Task: estimate the r2SCAN result for orthorhombic SmPtAl (Pnma, orthorhombic).
Answer: G 34.4 GPa, Young's modulus 93.9 GPa, lateral contraction ratio ν 0.36, ρ_calc 10.1 g/cm³, bulk modulus of elasticity 115 GPa and universal anisotropy index A^U 0.58

Q: What does r2SCAN shifted to the HSE06 gap give for MoSI (F-43m)?
A: The direct contribution to the absorption coefficient at 589 nm is 0.76 per μm and the ideal PCE at 0.5 μm absorber thickness (direct transitions only) is 16.3 %.

Task: estimate the r2SCAN result for tetragonal Ba3Ir4Si16 (I4/mmm, tetragonal).
Answer: 5p-projected electron count per Ba site in the occupied bands 5.9, DOS-weighted average of E − E_F over occupied Ba 5p states -13.14 eV, 5d-projected electron count per Ir site in the occupied bands 8.2, DOS-weighted average of E − E_F over occupied Ir 5d states -3.57 eV, 3p-projected electron count per Si site in the occupied bands 2.8 and DOS-weighted average of E − E_F over occupied Si 3p states -3.77 eV

Task: estimate the r2SCAN result for orthorhombic CaAuIn2 (Cmcm, orthorhombic).
Answer: main component V_zz of the EFG tensor at Ca 2.07 ×10²¹ V/m², EFG asymmetry parameter η at the Ca site 0.73, magnitude of e²qQ/h at the Ca site 2.04 MHz, Ca NQR frequency ν_NQR (highest line) 0.413 MHz, main component V_zz of the EFG tensor at In 5.42 ×10²¹ V/m² and EFG asymmetry parameter η at the In site 0.56

Q: What does r2SCAN give for hexagonal CrV4S8 (P6_3/mmc, hexagonal)?
A: The m_h (∥ ab) is 2.9 mₑ and the hole effective mass along [001] is 7.1 mₑ.

Q: What does r2SCAN give for Sc8FeGa3 (P63mc)?
A: The Fe local moment is -1.53 μB.

Task: estimate the r2SCAN+U+rVV10 result for tetragonal Cs2FeCl4 (I4/mmm, tetragonal).
Answer: average volume per atom 30.6 Å^3/atom

Task: estimate the r2SCAN result for monoclinic SrMgGa (C2/m, monoclinic).
Answer: C44 34.8 GPa, C55 18.2 GPa, C66 25.0 GPa, C15 -8.3 GPa, C25 7.8 GPa and C35 -11.7 GPa

Task: estimate the r2SCAN result for tetragonal FePd4Cu4 (I4/mmm, tetragonal).
Answer: average volume per atom 13.2 Å^3/atom

Q: What does r2SCAN give for triclinic La4Cu6MgS10 (P-1, triclinic)?
A: The Pugh's ductility index (B/G) is 2.04, the longitudinal sound velocity is 5.01 km/s, the transverse speed of sound is 2.72 km/s, the mean acoustic wave velocity is 3.04 km/s, the θ_Debye is 337 K and the minimum lattice thermal conductivity is 0.81 W m⁻¹ K⁻¹.

Q: What does r2SCAN+SOC give for trigonal CaMg2AsP (P3m1, trigonal)?
A: The spin-orbit splitting energy Δ_0 of the valence band is 0.19 eV, the spin splitting of the valence band is 0.00 meV, the α (VB spin splitting) is 0.09 eV Å and the conduction-band spin splitting Δ_c is 0.00 meV.

Task: estimate the r2SCAN result for orthorhombic Na2LuWO4(PO4) (Ibca, orthorhombic).
Answer: 5d-projected electron count per Lu site in the occupied bands 1.2, Lu 5d-band center vs. VBM (occupied states) -3.05 eV, 4f-projected electron count per Lu site in the occupied bands 14, Lu 4f-band center vs. VBM (occupied states) -1.29 eV, 5d-projected electron count per W site in the occupied bands 3.2 and W 5d-band center vs. VBM (occupied states) -3.27 eV

Q: What does r2SCAN give for tetragonal Y2MgIr4Sn3 (P-4m2, tetragonal)?
A: The imaginary part of the interband dielectric function at 0.5 eV is 66, the imaginary part of the interband dielectric function at 0.75 eV is 39, the imaginary part of the interband dielectric function at 1 eV is 24, the imaginary part of the interband dielectric function at 1.25 eV is 17, the imaginary part of the interband dielectric function at 1.5 eV is 20 and the imaginary part of the interband dielectric function at 2 eV is 15.

Q: What does r2SCAN give for TaFeRhPt (Pmmm)?
A: The C44 is 153 GPa, the C55 is 200 GPa and the C66 is 151 GPa.

Task: estimate the r2SCAN result for monoclinic Cs3SrPu2O9 (Cm, monoclinic).
Answer: minimum plutonium–oxygen bond distance d_min 1.90 Å, minimum strontium–oxygen bond distance d_min 2.43 Å and minimum cesium–oxygen bond distance d_min 3.08 Å

Q: What does r2SCAN give for Sr5Ag3 (I4/mcm)?
A: The abs. cross section per particle volume (small sphere in water, 400–700 nm) is 52 μm²/μm³ and the abs. cross section per particle volume (small sphere in water, 700–1350 nm) is 5.7 μm²/μm³.

Q: What does r2SCAN+rVV10 give for Cu(H2PO2)2 (Pbca)?
A: The 3d-projected electron count per Cu site in the occupied bands is 9.2, the Cu 3d-band center vs. VBM (occupied states) is -1.66 eV, the 1s-projected electron count per H site in the occupied bands is 1.0, the H 1s-band center vs. VBM (occupied states) is -4.89 eV, the 3p-projected electron count per P site in the occupied bands is 1.9 and the P 3p-band center vs. VBM (occupied states) is -5.73 eV.

Task: estimate the r2SCAN result for cubic Ba4SrSn3O12 (Im-3m, cubic).
Answer: G 55.6 GPa, Young's modulus 144 GPa, lateral contraction ratio ν 0.29, ρ_calc 6.30 g/cm³, bulk modulus of elasticity 116 GPa and universal anisotropy index A^U 0.64

Q: What does r2SCAN give for CuAl3P2Se2 (P-4m2)?
A: The energy separation between the two highest valence bands is 0.00 eV.

Q: What does r2SCAN give for tetragonal Ba2Au4In2Ga (I4/mmm, tetragonal)?
A: The 5p-projected electron count per In site in the occupied bands is 2.3, the DOS-weighted average of E − E_F over occupied In 5p states is -3.04 eV, the 4s-projected electron count per Ga site in the occupied bands is 1.3, the DOS-weighted average of E − E_F over occupied Ga 4s states is -6.83 eV, the 4p-projected electron count per Ga site in the occupied bands is 2.7 and the DOS-weighted average of E − E_F over occupied Ga 4p states is -3.18 eV.

Q: What does r2SCAN give for orthorhombic Ba2SiN2 (Cmce, orthorhombic)?
A: The plasma energy is 0.80 eV, the r.m.s. Fermi speed is 2.85 ×10⁵ m/s, the resistivity–mean free path product (ρλ) is 244 ×10⁻¹⁶ Ω m², the ħω_p,min is 0.30 eV, the largest intraband plasma frequency is 1.21 eV and the ρλ product along the best axis is 116 ×10⁻¹⁶ Ω m².

Task: estimate the r2SCAN result for tetragonal BaPd4P2 (P4_2/mnm, tetragonal).
Answer: imaginary part of the interband dielectric function at 3 eV 11 and imaginary part of the interband dielectric function at 5 eV 6.3

Q: What does r2SCAN give for tetragonal LaNiRhSbP (P4/nmm, tetragonal)?
A: The electronic density of states at the Fermi level N(E_F) is 0.36 per eV per atom.

Task: estimate the r2SCAN+rVV10 result for trigonal ZnC (P-3m1, trigonal).
Answer: reflectance trough wavelength 540 nm and reflectivity at the bottom of the spectral dip 22 %

Task: estimate the r2SCAN+U shifted to the HSE06 gap result for monoclinic K3FeIn2O6 (C2/m, monoclinic).
Answer: n_∞ 1.91, electronic dielectric constant 3.65, n at 589 nm 1.96, double refraction at long wavelengths 0.106, birefringence value (Δn) at λ = 589 nm 0.124 and Abbe number 24

Task: estimate the r2SCAN result for the 193Ir Mössbauer resonance in tetragonal Rh6IrPd (P4/mmm, tetragonal).
Answer: Ir IS vs. Ir metal 0.78 mm/s

Q: What does r2SCAN give for Li3AlH6 (R-3)?
A: The Pugh's ductility index (B/G) is 1.42, the longitudinal sound velocity is 8.34 km/s, the transverse speed of sound is 5.02 km/s, the mean acoustic wave velocity is 5.56 km/s, the θ_Debye is 805 K and the minimum lattice thermal conductivity is 2.4 W m⁻¹ K⁻¹.

Task: estimate the r2SCAN shifted to the HSE06 gap+SOC result for rhombohedral zirconium nitride iodide (R-3m, rhombohedral).
Answer: n_∞ 2.62, electronic dielectric constant 6.84, n at 589 nm 2.80, double refraction at long wavelengths 0.018, birefringence value (Δn) at λ = 589 nm 0.025 and photon energy at which the direct absorption coefficient reaches 1 μm⁻¹ 2.55 eV

Task: estimate the r2SCAN+rVV10 result for cubic Fr2ZrBr6 (Fm-3m, cubic).
Answer: calculated electronic band gap 3.14 eV

Task: estimate the r2SCAN result for tetragonal ZrNiAl5 (P4/mmm, tetragonal).
Answer: L* 76, a* (CIELAB colour) -1, CIELAB yellow-blue coordinate b* 2 and chroma in the CIE L*a*b* colour space 2

Task: estimate the r2SCAN result for tetragonal Cu2MgAlSe4 (I-42m, tetragonal).
Answer: Cu local moment 0.15 μB and Se local moment 0.04 μB

Q: What does r2SCAN give for LaPd4Te2 (P42/mnm)?
A: The abs. cross section per particle volume (small sphere in water, 400–700 nm) is 17 μm²/μm³ and the abs. cross section per particle volume (small sphere in water, 700–1350 nm) is 5.1 μm²/μm³.